Simulation summary

We ran optB86b-vdW on CoFe₃B₂ (space group Fmm2, No. 42) and found that its magnetic moment per atom is 1.0 μ_B/atom.

When Li₂VCrO₄ (space group C2/c, No. 15) is calculated with PBE+U, the magnetic moment per atom is 0.6 μ_B/atom.

We ran LAK on MnNi₄ (space group I4/mmm, No. 139) and found that its magnetic moment per atom is 1.3 μ_B/atom. Experiment gives Ni0.8Mn0.2 (alloy) a saturation moment per atom of 0.43 μB (96 K, at elevated temperature, not extrapolated to 0 K, magnetization).

When FeNiO₃ (space group R-3, No. 148) (+2% equibiaxial strain in (10-10)) is calculated with PBE, the magnetic moment per atom is 0.4 μ_B/atom.

We ran HSE06 on CdFeC2O6 (space group R-3) (on the lattice of CaCdC2O6) and found that its magnetic moment per atom is 0.4 μ_B/atom.

We ran r2SCAN on Fe₃Rh₄In (space group Pmmm, No. 47) and found that its magnetic moment per atom is 1.7 μ_B/atom.

When Mn₃Co₃Si₂ (space group P-4m2, No. 115) is calculated with PBEsol, the magnetic moment per atom is 1.0 μ_B/atom.

When Li₂FeCoO₄ (space group I-4m2, No. 119) is calculated with AM05, the magnetic moment per atom is 0.4 μ_B/atom.

We ran PBEsol on MnFe₂PtGe₂ (space group P3m1, No. 156) (same cell size and shape as MnFe₂NiGe₂) and found that its magnetic moment per atom is 0.8 μ_B/atom.

When MnFeSn₄ (space group I422, No. 97) is calculated with r2SCAN, the magnetic moment per atom is 0.9 μ_B/atom.

When Ru3Co (space group Imm2) (+1.5% uniaxial strain along [010]) is calculated with PBE+rVV10L, the magnetic moment per atom is 0.2 μ_B/atom.

When Sr₂HfRuO₆ (space group C2/m, No. 12) (+0.5% equibiaxial strain in (100)) is calculated with PBE, the magnetic moment per atom is 0.2 μ_B/atom.

We ran PBE+D3(BJ) on VCl2 (space group C2/m) (+4.5% shear strain between [010] and [001]) and found that its magnetic moment per atom is 0.0 μ_B/atom.

We ran PW91 on W2CoAl5 (space group P4/mmm) and found that its magnetic moment per atom is 0.2 μ_B/atom.

When L21 Ni₂MnGa is calculated with PBEsol, the magnetic moment per atom is 1.0 μ_B/atom. In the lab, Ni2MnGa (Fm-3m) shows a saturation moment per atom of 1.04 μB (L21, spontaneous magnetisation at 4.2 or 5 K).

We ran PBE on Heusler MnRu₂Si (space group Fm-3m, No. 225) (+3% equibiaxial strain in (001)) and found that its magnetic moment per atom is 0.8 μ_B/atom.

When VReSe4 (space group P-6m2) (at 3 GPa) is calculated with LDA, the magnetic moment per atom is 0.0 μ_B/atom.

We ran r2SCAN on KCrGe₃O₈ (space group P-1, No. 2) and found that its magnetic moment per atom is 0.2 μ_B/atom.

When CsCl-type CoSi (space group Pm-3m) is calculated with PBEsol, the magnetic moment per atom is 0.2 μ_B/atom.

We ran r²SCAN+rVV10 on MnSnS₃ (space group R3m, No. 160) and found that its magnetic moment per atom is 0.6 μ_B/atom.

When TiVO₄ (space group I-4m2, No. 119) (ε_biax = +1.5% in the (001) plane, all other strains zero) is calculated with LDA, the magnetic moment per atom is 0.1 μ_B/atom.

We ran r2SCAN on Cs₂NaFe₃F₁₂ (space group C2/m, No. 12) and found that its magnetic moment per atom is 0.3 μ_B/atom.

We ran PBE on Mn₂AlSb (space group P2₁, No. 4) (uniaxial [001] strain of -1%) and found that its magnetic moment per atom is 1.0 μ_B/atom.

We ran r2SCAN on Zn4V2O9 (space group P-3c1) and found that its magnetic moment per atom is 0.0 μ_B/atom.